Calculations on VSiP (P4/nmm) with r²SCAN yield a bulk modulus of 174 GPa. With r²SCAN, we obtain for NiAuSn2 (P-3m1) a bulk modulus of 110 GPa. Calculations on GdScGe (I4/mmm) with r²SCAN yield a bulk modulus of 75 GPa. Calculations on GdMg2 (Fd-3m) with r²SCAN yield a bulk modulus of 42 GPa. Calculations on Ra2HgAs2 (Ibam) with r2SCAN+rVV10 yield a bulk modulus of 39 GPa. Calculations on Hg2TiSe2 (P-3m1) with r2SCAN+rVV10 yield a bulk modulus of 30 GPa. Calculations on PdB (P6_3/mmc) with r²SCAN yield a bulk modulus of 217 GPa. With r2SCAN+rVV10, we obtain for Li4NCl (R-3m) a bulk modulus of 44 GPa. Calculations on Ga2SO2(SO4)2F2 (P1) with r2SCAN+rVV10 yield a bulk modulus of 35 GPa. With r²SCAN, we obtain for Ti2CuAlB5 (Cmcm) (spin polarization neglected) a bulk modulus of 223 GPa. Calculations on TlP4Cl (P2_1/m) with r2SCAN+rVV10 yield a bulk modulus of 25 GPa. With r²SCAN, we obtain for SrBCBr (Cmce) a bulk modulus of 44 GPa. Calculations on CaZrSiO5 (P-1) with r²SCAN yield a bulk modulus of 116 GPa. Calculations on LaMg2Si2 (P4/mmm) with r²SCAN yield a bulk modulus of 70 GPa. Calculations on ZrV2H2 (I-4) with PBE yield a bulk modulus of 158 GPa. Calculations on LuTaO4 (P2/c) with r²SCAN yield a bulk modulus of 171 GPa. With r²SCAN, we obtain for VCrGaC (P6_3mc) a bulk modulus of 157 GPa. With r2SCAN+rVV10, we obtain for Tl2HgTe2 (Pbam) a bulk modulus of 18 GPa. Calculations on ScV2B4 (Immm) with r²SCAN yield a bulk modulus of 242 GPa. With r2SCAN+rVV10, we obtain for BaNbO2(OH)3 (P1) a bulk modulus of 63 GPa. Calculations on EuRh3B2 (P6/mmm) with r²SCAN yield a bulk modulus of 207 GPa. With r²SCAN, we obtain for full-Heusler Ru2VSi a bulk modulus of 272 GPa. With r²SCAN, we obtain for LaNiPO (P4/nmm) a bulk modulus of 103 GPa. With r2SCAN+rVV10, we obtain for Cs3Au3Bi2 (R-3m) a bulk modulus of 19 GPa. With r²SCAN, we obtain for CoBe5 (F-43m) a bulk modulus of 154 GPa. Calculations on D019 YMg3 with PBE yield a bulk modulus of 40 GPa. With PBE, we obtain for Nb13Sb3 (Fm-3) a bulk modulus of 170 GPa. With r²SCAN, we obtain for Cu2ScSnSe4 (Pm) (spin polarization neglected) a bulk modulus of 66 GPa. With r²SCAN, we obtain for TaW5BeGe (Pmm2) a bulk modulus of 263 GPa. Calculations on GePN3 (P2_1) with r²SCAN yield a bulk modulus of 121 GPa. With r²SCAN, we obtain for KRu2P2 (I4/mmm) a bulk modulus of 55 GPa. With PBE, we obtain for V3S4 (C2/m) a bulk modulus of 98 GPa.